DFT results

solid Ru(C16H20) (C16H20 has SMILES CC(C)(c1ccc[cH-]1)C(C)(C)c1ccc[cH-]1), P21/c phase, molecular solid, 12 formula units in each primitive cell by r2SCAN-D4//rev-vdW-DF2 (remark: the same calculation in rev-vdW-DF2 missed its lab check on differences between like compounds) -> static sublimation energy (no vibrations) 98.4 kJ/mol, sublimation enthalpy at 298 K (estimated as the static energy minus 2RT) 93.5 kJ/mol, D4 dispersion part of the static sublimation energy 64.3 kJ/mol
wurtzite AlN, Ni_i, q = +1, 1 unpaired spin, defect density 1e20 cm⁻³, without phonon-carrier scattering by r2SCAN + T-matrix and Boltzmann transport (remark: this method missed its lab check on dopants that give free carriers; the defect's scattering is probably a little low; leaves out scattering by the defect's spin or reorientation) -> lattice thermal conductivity at 300 K (perpendicular to c) 114 W/(m K), lattice thermal conductivity at 300 K (along c) 116 W/(m K)
W on the Si site near the interface of Si4O5N2 on Si(001), at a depth of 1.4 Å in amorphous Si4O5N2 from interface 2, with 1 N and 3 O nearest neighbors by HISS (remark: one site in one model; includes a wider rearrangement of the stack; its rebonding leaves an atom further out short of a bond; the same calculation in HSE06 missed its lab check) -> effective correlation energy U (charge 0) 0.08 eV, effective correlation energy U (charge -1) 0.78 eV
La on Hf's site near the interface of monoclinic HfO2(001) on amorphous SiO2, 0.9 Å into the monoclinic HfO2 from interface 2, at a site bonded to 7 O by r2SCAN (remark: one site in one model; shallow levels aren't counted) -> stable charge with the Fermi level at the VBM of monoclinic HfO2 1 e, stable charge with the Fermi level at the CBM of monoclinic HfO2 -1 e
a-InZnO (In:Zn = 1:5), O atom (neighbours Zn at 1.89 Å (which has 3 O), Zn at 1.94 Å (4 O), Zn at 1.98 Å (4 O), Zn at 2.00 Å (4 O); 3.04 Å from the defect) at an O vacancy (charge +2; the missing O was bonded to 1 In and 3 Zn; nearest metals Zn at 2.4 Å, Zn at 2.5 Å, Zn at 2.7 Å, Zn at 3.1 Å and In at 3.1 Å), broadening of 1 eV, energy axis shifted so the ZnO peak matches experiment by r2SCAN with a full core hole (remark: not checked against measurements; a learned potential made the glass; includes a lasting rearrangement of the glass) -> peak cross-section of the O K-edge absorption (1st of 2 peaks) 0.69 Mb, peak cross-section of the O K-edge absorption (2nd of 2 peaks) 1.07 Mb
reaction Ti(CH3)Cl3* → TiCl3* + CH3* on Si-terminated C54-TiSi2(111) precovered with 8.8 CH3 per nm², A = 1.36 nm² by optB88-vdW//rev-vdW-DF2 (remark: the same calculation in rev-vdW-DF2 missed its lab check on clean surfaces' barriers; the surface itself rearranges; the layer rearranges into a higher form than its reference, and a lower one may exist; may include a further rebuilding of the surface; only an estimate, as no saddle converged) -> energy of the transition state relative to the gas-phase reactant 1.88 eV
Ge(100)-(2×1), with one OH and one H on each dimer, and every OH on the same side of the row, after replacing 3.1 OH per nm² by F, 1.28 nm² cell by r2SCAN+rVV10 (remark: this method missed its lab check on level shifts) -> shift of the vacuum level from the unmodified surface (against the potential deep in the slab) 1.02 eV
added Ga atom in a-Al3O3N, net charge 0, mean of per-cell minimum-energy sites by DD-PBE0 on r2SCAN geometries (remark: not checked against measurements; a learned potential made the glass; charge or spin leaves the guest in some cells; an electronic state is unsure) -> solution energy (against a free Ga atom) 0.49 eV